First-principles data

1. BiSeBr [Pnma, #62]: rev-vdW-DF2 (remark: doubtful: it relaxed to a cell whose proportions differ from the given one's by over 8%) E_form -0.7 eV/atom
2. CoNiSi2 [Pmm2], (110) surface, 4.3 Å film: PBEsol mean nearest-neighbor separation 2.287 Å, slab thickness d between the centres of the outermost atoms 2.331 Å, minimum nearest-neighbour distance 2.245 Å